According to r²SCAN, V_O + 2 F near the a-SiO2/a-InGaZnO4 interface (in the amorphous InGaZnO4, 0.8 Å away from interface 1) (remark: one site in one model; not checked against measurements) has a total detachment energy of 2 F to free atoms at unchanged charge state 0 of 10.97 eV.

At the HISS level, the oxygen vacancy complexed with 2 F in the vicinity of the interface of amorphous Al2O3 with bixbyite-type In2O3(001) (located in bixbyite-type In2O3 at a distance of 2.4 Å from interface 1) (remark: one site in one model; not checked against measurements) shows a total detachment energy of 2 F to free atoms at unchanged charge state 0 of 9.64 eV, a binding energy (positive if bound) relative to 2 free F atoms (Fermi level at the VBM of bixbyite In2O3) of 2.74 eV, a binding energy (positive if bound) relative to 2 free F atoms (Fermi level at mid-gap of bixbyite In2O3) of 6.29 eV and a binding energy (positive if bound) relative to 2 free F atoms (Fermi level at the CBM of bixbyite In2O3) of 9.64 eV.